Simulation summary

| Compound | Symmetry | System | Functional | Remark | Result |
|---|---|---|---|---|---|
| (100) surface of HfF4 | - | reaction Hf(OiPr)3* + F* + iPrOH(g) → Hf(OiPr)4* + HF(g) at a top Hf atom (originally bonded to 6 F), in-plane supercell area: 1.52 nm2 | RPBE//r²SCAN+rVV10 | not checked against measurements; a state may be metastable | energy of reaction for ligand uptake -0.22 eV |
| hydroxylated m-HfO2(-111) surface (OH coverage: 2.3 nm⁻² terminal, 2.3 nm⁻² bridging) | - | band of the bend of OH bonded to Hf and Ru (the higher in wavenumber of 2 such; one mode per cell) at the reacting site after the step O-H* + Ru(EtCp)(dmpd) → O-Ru(EtCp)* + Hdmpd (dmpd = 2,4-dimethylpentadienyl), slab model with a cell area of 1.3 nm² | rev-vdW-DF2 | such values missed their lab check in r2SCAN+rVV10; the product may have lower forms | harmonic vibrational wavenumber ν̃ 791 cm^-1 |
| amorphous Ga-Zn oxide (Ga:Zn = 5:1) | - | Ga atom (bonded to 4 O; 3.15 Å from the defect) at an O vacancy holding one H (charge +1; as H on metal; the missing O was bonded to 3 Ga; nearest metals Ga at 1.6 Å, Ga at 1.9 Å, Ga at 2.3 Å, Ga at 3.2 Å and Ga at 3.6 Å) | DFT (r2SCAN) | such values missed their lab check; a learned potential made the glass; includes a lasting rearrangement of the glass | ⁷¹Ga quadrupolar coupling constant C_Q -14.4 MHz; electric-field-gradient (EFG) asymmetry η 0.73 |
| c-BN:C (F-43m) with C_N on 6.25% of N sites, 5.3×10²¹ cm⁻³ | - | periodically doped with neutral impurities, r2SCAN cell parameters from before doping, excluding SOC | DFT (r2SCAN) | not checked against measurements | energy of the lowest split conduction-band-edge level in the doped crystal relative to the undoped edge 0.150 eV; fraction of conduction-band-edge spectral weight in the lowest of the split levels 67 %; energy shift on doping of the second-lowest component of the split conduction band minimum 0.376 eV; CB-edge spectral weight in the 2nd-lowest split level 33 % |
| ZrSiO4 | I41/amd | La on Zr's site, charge 0, spin 1/2, about C1 symmetry, nucleus: O with 1 Si at 1.66 Å and 2 Zr at 2.21 to 2.30 Å, 2.27 Å from the atom with the most spin | hybrid DFT (HSE06) | the defect's images may have set the spin's place; the sign means little, as η is near 1 | quadrupolar coupling constant χ of oxygen-17 4.12 MHz; EFG asymmetry (V_xx − V_yy)/V_zz 0.90 |
| aqueous conversion of [In(C6H18N4)(H2O)2]³⁺ (distorted octahedral, singlet, ligand bound by 4 amine N) to [In(C6H18N4)(H2O)3]³⁺ (capped trigonal prismatic, singlet, ligand bound by 4 amine N) | - | balanced by liquid water; ligand, in any protonation state: triethylenetetramine | ωB97M-V/SMD//B3LYP-D4 with no outer waters | not checked against measurements | standard Gibbs energy change at 25 °C 10.0 kJ mol⁻¹ |
| alpha-cristobalite SiO2 (101) surface, single silanol coverage 4.9 /nm² | - | reaction O-Sb(OEt)2* + H2S → O-Sb(OEt)(SH)* + EtOH (co-reactant's ligand exchange; following O-H* + Sb(OEt)3 → O-Sb(OEt)2* + EtOH; the grafted Sb is bonded to one O of the surface), 1.63 nm² simulation cell | r²SCAN+rVV10 | - | Bader charge on the reacting Sb atom in the transition state 1.96 e; Bader charge on the reacting O atom in the transition state -1.16 e; Bader charge on the reacting S atom in the transition state -0.54 e; Bader charge on the reacting H atom in the transition state 0.51 e |
| polar orthorhombic (Pca21) ZrO2 with Ca on 6.25% of the cation sites and Mo on 6.25% of the cation sites | - | stress-free, one quasi-random Zr28Ca2Mo2O64 cell, single domain, axis 1 the long one and 3 along the polarization as counted from fluorite | DFT (r2SCAN) | not checked against measurements | C44 76 GPa; C55 64 GPa; C66 102 GPa |
| bilayer of WSiGeN4 (N-Ge-N-W-N-Si-N from the bottom) on MoSi2N4 sliding from AbBcBbA BaAcAaB to AbBcBbA CbBaBbC stacking | - | sites labeled bottom to top, uppercase for anions and lowercase for cations, strained to the same lattice parameter | rev-vdW-DF2 | not checked against measurements; this method probably binds layers somewhat too strongly | interlayer binding energy (in AbBcBbA BaAcAaB stacking) 24.28 meV/Å²; sliding barrier (out of AbBcBbA BaAcAaB stacking) 35.75 meV per unit cell; sliding barrier per area (out of AbBcBbA BaAcAaB stacking) 4.807 meV/Å²; sliding barrier (out of AbBcBbA CbBaBbC stacking) 0.91 meV per unit cell |
| adsorbate-free β-Si3N4(0001) | - | surface Si atom (bonded to 4 N; 0.2 Å below the adsorbate-free surface's top heavy atom) beside reacted CF4 (split into CF2 (on N) and 2 × F (on Si)), surface concentration Γ = 0.67 nm⁻² | r²SCAN on r²SCAN+rVV10 geometries | the surface is metastable, as it has a lower form; other products may be lower | Bader charge on Si in the ground state 3.08 e; Bader charge on Si in the core-hole state, including the charge of the hole 3.00 e |
| 4H-SiC | - | vanadium replacing Si paired with a Si-on-C antisite defect, 4H polytype, charge +2, spin 1/2, on the hexagonal site of C and the hexagonal site of Si, about Cs symmetry, nucleus: Si with 4 C at 1.88 to 1.90 Å, 3.59 Å from the atom with the most spin, mean of 2 alike | r²SCAN on HSE06 geometries | rough, as it's sensitive to the k-mesh; the isotropic part lacks core polarization | isotropic hyperfine interaction with the ²⁹Si nucleus -10.0 MHz; anisotropic ²⁹Si hyperfine constant b (A∥ = a + 2b) -0.82 MHz |
| the gas-phase protolysis Pt(CH3)2(CO)2 + N2H4 → Pt(NH2NH)(CH3)(CO)2 + CH4 | - | - | transition-state theory with Eckart tunneling on PW6B95-D3(BJ)//ωB97X-D3(BJ) | the same calculation in ωB97M-V missed its lab check on rates | common logarithm of the high-pressure limiting rate coefficient in cm³ molecule⁻¹ s⁻¹ at 100 °C -38.6; common logarithm of the high-pressure limiting rate coefficient in cm³ molecule⁻¹ s⁻¹ at 200 °C -33.7; common logarithm of the high-pressure limiting rate coefficient in cm³ molecule⁻¹ s⁻¹ at 300 °C -30.4; common logarithm of the high-pressure limiting rate coefficient in cm³ molecule⁻¹ s⁻¹ at 400 °C -27.9 |
| clean InAs (110) facet | - | reaction CBr4(g) → CBr3* + Br* (dissociative adsorption; CBr3 goes to the In atom and Br to the As atom) at two bonded surface atoms (bare In and bare As), 1.57 nm² simulation cell | rev-vdW-DF2//r²SCAN+rVV10 | not checked against measurements | adsorption energy of the reactant before it reacts (negative values mean binding) -0.61 eV; E_rxn at the most stable site found (product vs. separated reactants) -2.13 eV |
| solid Dy(C10H10F7O2)3(phen) (C10H10F7O2 has SMILES CC(C)(C)C(=O)C=C([O-])C(F)(F)C(F)(F)C(F)(F)F) | - | molecular crystal, space group P21/c, 4 formula units per primitive cell | r²SCAN-D4//rev-vdW-DF2 | the same calculation in rev-vdW-DF2 missed its lab check on differences between like compounds | sublimation energy at 0 K without ZPE 177.5 kJ mol⁻¹; ΔH_sub(298 K) estimated as ΔE_static − 2RT 172.5 kJ mol⁻¹; D4 vdW part of the vibrationless sublimation energy 124.9 kJ mol⁻¹ |
| thermal ALD of Cu on Cu(111) from Cu(hfac)(cod), then O2, then NH3 | - | doses: 10 Pa for 2 s then 100 Pa for 10 s then 100 Pa for 10 s, with 5 s purges, cod: 1,5-cyclooctadiene, hfac: hexafluoroacetylacetonate | a mean-field microkinetic model on RPBE//rev-vdW-DF2 (worse than guessing on published processes) | this model missed its lab check; the precursor already loosens a ligand as it lands; the model has no sink for the precursor's carbon, so any that stays limits growth; saturation is unsure, as dense layers rebuild the surface; no growth of Cu, with solid Cu2O favoured; that may be false, as this functional puts deposition too far uphill | net Cu atom uptake per ALD cycle at 100 °C 0.00 atoms/nm² |
| amorphous InZnO_x (In/Zn = 1/2) | - | O atom (bonded to 2 In and 2 Zn; 2.70 Å from the defect) at interstitial H (charge -1; as H on metal; nearest metals In at 1.9 Å, In at 2.0 Å, Zn at 2.8 Å, In at 2.9 Å and Zn at 3.1 Å) | DFT (r2SCAN) | not checked against measurements; a learned potential made the glass; usually not the lowest form at this charge; without the cell's charged background, about 0.2 eV higher per unit of positive charge; with the core hole its sign may differ | O 1s binding energy shift without final-state effects, relative to the O average in the defect-free film -0.61 eV; defect-induced initial-state shift in the O 1s binding energy of the same atom -0.15 eV |
| theta-Al2O3 | C2/m | Hf on Al's site next to N on O's site, charge -1, spin 1/2, on the Al site with 6 O at a mean 1.93 Å and the O site with 4 Al at a mean 1.93 Å, about Cs symmetry, nucleus: Al with 4 O at 1.75 to 1.80 Å, 2.98 Å from the atom with the most spin, mean of 2 alike | r²SCAN on HSE06 geometries | - | ²⁷Al nuclear quadrupole coupling constant (NQCC) -5.27 MHz; ∫(ρ↑ − ρ↓) dV over the atom's Voronoi cell 0.115 electrons |
| 7-cation-layer free-standing (0001) slab of hexagonal wurtzite GaN (P63mc) | - | 2×2 surface cell, positive face with 3 OH⁻ added, negative face with 3 H⁺ added, 1 Y replacing Ga per 35 Å² cell, located in the positive face's outermost cation layer | r²SCAN on r²SCAN+rVV10 geometries | not checked against measurements | solution energy (taking up rock-salt YN and giving off wurtzite GaN) -1.565 eV per Y |
| V_O with NH added, near the amorphous La2O3/amorphous SiO2 interface | - | at a depth of 1.8 Å in amorphous La2O3 from interface 1 | hybrid DFT (HSE06) | one site in one model; the passivant doesn't stay bonded at the defect; its depth differs with its charge; not checked against measurements | binding energy with respect to the gas-phase NH radical (positive when bound) for E_F at the conduction band edge of amorphous La2O3 7.97 eV |
| amorphous InGaO_x (In/Ga = 3/1) | - | In atom (bonded to 4 O and 1 H; to 5 O without the defect; 1.97 Å from the defect) at an O vacancy holding one H (charge -1; as H on metal; the missing O was bonded to 3 In and 1 Ga; nearest metals In at 2.1 Å, In at 2.2 Å, Ga at 2.5 Å, In at 2.7 Å and In at 3.6 Å) | HSE06 on r²SCAN geometries | such values missed their lab check, which had only other elements; a learned potential made the glass; it may ionize in a larger cell; metals trap two of the electrons, and in HSE06 such forms are almost never as stable as charge +1 | C_Q (e²qQ/h) of ¹¹⁵In 264 MHz |
| (2×1)-reconstructed silicon (100) surface with one bromine atom bonded to each dimer atom | - | one impact of a neutral 25 eV Cl atom, θ = 0°, impact point 0.1 Å from the uppermost Si atom, impact parameter 0.77 Å to an Br at +2.1 Å and 0.10 Å to an Si at 0 Å relative to the top, T_s = 0 K, depth positive below the highest host atom, negative above | r²SCAN molecular dynamics | one trajectory, not a mean | E_kin of the slab at 31.7 fs 11.97 eV; E_kin of the slab at 40.2 fs 13.26 eV; E_kin of the slab at 66.3 fs 18.48 eV; E_kin of the slab at 96 fs 13.22 eV; E_kin of the slab at 110.3 fs 11.20 eV; E_kin of the slab at 139.1 fs 10.41 eV |
| bilayer of GaSe-type GaInS2 (S-In-Ga-S from the bottom) on GaSe midway between AbbA BccB and AbbA CaaC stacking | - | sites labeled bottom to top, uppercase for anions and lowercase for cations, strained to the same lattice parameter | DFT (LDA) | not checked against measurements | stacking energy relative to AbbA BccB 13.55 meV per unit cell; d_int (distance between the layers' facing atomic planes) 3.113 Å; electrostatic potential difference (vacuum above minus vacuum below) 279.9 mV |
| amorphous In-Ga-Zn-O (In:Ga:Zn = 3:1:1) | - | O atom (bonded to 3 In; 3.56 Å from the defect) at an O vacancy (charge +2; the missing O was bonded to 1 In and 2 Ga; nearest metals Ga at 2.1 Å, Ga at 2.2 Å, In at 2.8 Å, In at 3.4 Å and In at 3.5 Å) | DFT (r2SCAN) | not checked against measurements; a learned potential made the glass; without the cell's charged background, about 0.2 eV higher per unit of positive charge; with the core hole its sign may differ | O 1s binding energy shift without final-state effects, relative to the O average in the defect-free film -0.21 eV; defect-induced initial-state shift in the O 1s binding energy of the same atom -0.01 eV |
| reaction HCOOH* → COOH* + H* on Mo(110) with 1.1 toluene per nm² preadsorbed | - | periodic surface cell of 1.75 square nanometres | optB88-vdW//rev-vdW-DF2 | the same calculation in rev-vdW-DF2 missed its lab check on clean surfaces' barriers; the barrier may be too high, as the path starts above the reactants' lowest state; any barrier to entering the layer is left out | E_TS relative to the gas-phase reactant -1.28 eV |
| antiferrodistortive SrTiO3 | - | Ir replacing Ti (Ir_Ti), charge +2, spin 3/2, about C1 symmetry, nucleus: Sr with 12 O at 2.66 to 2.83 Å, 3.37 Å from the atom with the most spin | DD-PBE0 on HSE06 geometries | some of the distortion may be the host's own; the isotropic part lacks core polarization | ⁸⁷Sr Fermi contact constant a -1.03 MHz; b(⁸⁷Sr) (hyperfine convention A∥ = a + 2b) -0.18 MHz |
| the product complex of the gas-phase protolysis Rh(acac)(cod) + HN(CH3)2 → Rh(N(CH3)2)(cod) + Hacac | - | singlet; Hacac: acetylacetone (enol), acac: acetylacetonate, cod: 1,5-cyclooctadiene | r²SCAN-D4//ωB97X-D3(BJ) | not checked against measurements | enthalpy at 298 K with respect to the infinitely separated reactants 85.5 kJ mol⁻¹ |
| amorphous InGaO_x (In/Ga = 1/2) | - | 12 O atoms (those within 4 Å of the defect) at an O vacancy (charge 0; the missing O was bonded to 3 Ga; nearest metals Ga at 1.6 Å, Ga at 2.0 Å, Ga at 2.1 Å, In at 3.3 Å and Ga at 3.4 Å) | DFT (r2SCAN) | not checked against measurements; a learned potential made the glass; includes a lasting rearrangement of the glass | site-averaged initial-state O 1s CLBE shift relative to the same sites without the defect 0.16 eV |
| amorphous InGaZnO4 of low density (5.24 g/cm³) | - | O atom (bonded to 2 In and 1 Ga; 2.96 Å from the defect) at an O vacancy with one H 2.6 Å away (charge -1; as H on metal; the missing O was bonded to 2 In and 2 Zn; the metals nearest to the vacant site are In at 1.6 Å, In at 2.0 Å, Zn at 2.2 Å, Zn at 2.3 Å and Ga at 3.4 Å) | HSE06 on r²SCAN geometries | such values missed their lab check; a learned potential made the glass; metals trap two of the electrons, and in HSE06 such forms are almost never as stable as charge +1 | electric quadrupole coupling constant C_Q of the O-17 nucleus 5.07 MHz |
| aqueous cleavage of the Si-C bond of Si(OH)F2-CH2SiH3 (a cluster model of SiC or SiCO) by water (helped by NH3) | - | 3 extra explicit H2O, [etchant] = 1 M, associative pathway | ωB97M-V/SMD//B3LYP-D4 | this method missed its lab check | ΔG(separated reactants → reactant complex) at 25 °C 0.8 kJ mol⁻¹; first transition-state free energy with respect to infinitely separated reactants (silicon–oxygen bond formation and hydrogen transfer, 25 °C) 39.7 kJ mol⁻¹; relative Gibbs energy of the intermediate adduct (25 °C, separated reactants taken as zero) -6.1 kJ mol⁻¹; Gibbs energy at 25 °C of the second transition state, where the Si–C bond is cleaved and hydrogen is transferred, referenced to infinitely separated reactants 130.7 kJ mol⁻¹; Gibbs free energy of the product complex relative to the separated reactants at 25 °C -93.4 kJ mol⁻¹ |
| CdTe | F-43m | in shear on (110) along [001], other stresses relaxed | DFT (r2SCAN) | - | deformation energy (1.4% strain in shear) 0.4 meV/atom; deformation energy (3.5% strain in shear) 2.7 meV/atom; deformation energy (7% strain in shear) 10.8 meV/atom; deformation energy (10.5% strain in shear) 24.5 meV/atom; deformation energy (14% strain in shear) 44.0 meV/atom; deformation energy (17.5% strain in shear) 69.8 meV/atom |
| reaction in water in which H2O2, acting with HF, oxidizes the Ge–Si bond of Ge(OH)3-SiH3 (a molecular model of SiGe) | - | microsolvated by 3 additional waters, 1 M etchant with its components preassociated, oxidation via a stepwise route | ωB97M-V/C-PCM//B3LYP-D4 | this method missed its lab check | ΔG(separated reactants → reactant complex) at 25 °C 9.6 kJ mol⁻¹; first transition-state Gibbs energy referenced to infinitely separated reactants (silicon–fluorine bond formation and 2 hydrogen transfers, 25 °C) 56.5 kJ mol⁻¹; G(INT1) − G(separated reactants) at 25 °C with the bond intact 13.5 kJ mol⁻¹; relative Gibbs free energy of intermediate 2 at 25 °C (bond broken and not replaced, separated reactants = 0) -1.3 kJ mol⁻¹; Gibbs energy of the third intermediate relative to the separated reactants, with the bond broken and nothing in its place, 25 °C -40.7 kJ mol⁻¹; Gibbs energy of the fourth transition state relative to the separated reactants (Ge-O forms, O-O breaks and 2 H transfers, 25 °C) 48.3 kJ/mol |
| gas-phase dissociative ionization e⁻ + CoCp(C2Me2) → Co(C2Me2)⁺ + Cp + 2 e⁻ | - | C2Me2: 2-butyne | r²SCAN-D4//ωB97X-D3(BJ) | not checked against measurements; a ground state's spin is unsure | thermochemical threshold at 0 K 10.09 eV |